crystal	space group	system	method	remark	result	experiment
In2CrAlO6	R3	-	vdW-DF2	-	computed widest gap near the Fermi level 1.084 eV; computed gap between filled and empty levels 1.084 eV	-
Ag1 B1 C4 N4	P-43m	-	r²SCAN	-	computed widest gap near the Fermi level 4.533 eV; computed gap between filled and empty levels 4.533 eV	-
Cd1 Ga2 Se2 Te2	C2	Sb replacing Te, substitution level 1/10	r2SCAN+D4	-	computed widest gap near the Fermi level 0.615 eV; computed gap between filled and empty levels 0.615 eV	-
CaGeO3 perovskite	Pnma	-	HISS+SOC	-	computed widest gap near the Fermi level 5.087 eV; computed gap between filled and empty levels 5.087 eV	-
Hf2 Se6 Ti1	-	neutral vacancy on the Ti sublattice in a sheet, supercell of 36 atoms	HISS	-	computed widest gap near the Fermi level 1.143 eV	-
thortveitite-type In2Ge2O7	C2/m	Co substituting for In, 1 in 6	HSE	doubtful: the run may have ended in a false, metastable or unconverged electronic or spin state	computed widest gap near the Fermi level 3.232 eV; computed gap between filled and empty levels 3.232 eV; net spin moment of the cell 4 μB; largest spin moment on one atom 3.219 μB	undoped In2Ge2O7 (C2/m): band gap = 4.43 eV
Ca2Nb2O7	Fd-3m	Na substituting for Ca, 1 in 8	HSE	-	computed widest gap near the Fermi level 2.173 eV; computed gap between filled and empty levels 1.042 eV; net spin moment of the cell 1 μB; largest spin moment on one atom 0.465 μB	undoped Ca2Nb2O7 (phase not stated): band gap = 4.3 eV (powder)
Fe2 Si1 Zr1	Fm-3m	Pb replacing Si, substitution level 1/8	HSE	-	computed widest gap near the Fermi level 1.955 eV; computed gap between filled and empty levels 1.955 eV	-